Calculated properties

Calculations on a sheet of ZrSSe with HSE06@PBE (remark: doubtful) yield a VBM depth below vacuum of 6.23 eV.
With optB88-vdW, we obtain for a nanosheet of Bi$_{2}$Sb$_{2}$STe$_{5}$ (remark: doubtful) a VBM depth below vacuum of 5.75 eV.
With GGA-PBEsol, we obtain for a nanosheet of In$_{8}$Te$_{4}$Se$_{3}$S (+1.5% biaxial strain in its plane) (remark: doubtful) a VBM depth below vacuum of 5.44 eV.
With GGA-PBE, we obtain for a nanosheet of ordered W$_{0.5}$Mo$_{0.5}$O$_{3}$ (+0.5% uniaxial strain along a shortest lattice vector) (remark: doubtful) a VBM depth below vacuum of 8.12 eV.